elementary step SiH3N(CH3)2* → N(CH3)2* + SiH3* on CoSi(100) (Co/Si termination) precovered with 2.6 acetylacetonate per nm², 1.56 nm² cell, acac: acetylacetonate
functional: rev-vdW-DF2
remark: this method missed its lab check on clean surfaces' barriers; only an estimate, as no saddle converged; it binds differently on the clean surface; the clean surface's cell may differ in width
coverage-induced shift of the transition-state energy from its clean-surface value, both relative to the gas phase: 2.13 eV

reaction Rh(EtCp)(cod)* → Rh(cod)* + (EtCp)* on Rh(211) precovered with 7.9 NH per nm², 1.78 nm² cell, cod: 1,5-cyclooctadiene
functional: optB88-vdW//rev-vdW-DF2
remark: the same calculation in rev-vdW-DF2 missed its lab check on clean surfaces' barriers; the clean surface was searched harder than the layer; only an estimate, as no saddle converged; it binds differently on the clean surface
coverage-induced shift of the transition-state energy from its clean-surface value, both relative to the gas phase: 2.62 eV